compound	symmetry	method	formation energy [eV per atom]
Ta3Fe2OsSb3	Imm2	PBE	-0.25
Mg3ZrSe4	R-3m, No. 166	r²SCAN+rVV10	-1.38
CaThF6	Pmma	r2SCAN	-4.37
GdCoSi	P4/nmm	r2SCAN	-0.67
Mo2CrB6	P6/mmm, No. 191	r2SCAN	-0.32
Zr2TlC MAX phase	-	r2SCAN	-0.75
Ba4Al10Sn13	I-43m, No. 217	r²SCAN+rVV10	-0.29
Ra5Mn2O9	Imm2, No. 44	r²SCAN+U	-2.47
CsYMo2O8	P-3m1	HSE06	-2.49
Ta3Ni2C3	I4/mmm, No. 139	r2SCAN	-0.48
K13Fe4O17	I4	r²SCAN+U	-1.48
Tl3LaBr6	Pmc21	PBE	-1.31
K4CaU3O12	Im-3m, No. 229	r2SCAN	-3.06
Mg6Co7	R-3m, No. 166	PBE	0.03
Fe4Co3Rh	R-3m, No. 166	r2SCAN	-0.20
Ca2NH	Fd-3m	PBE	-0.79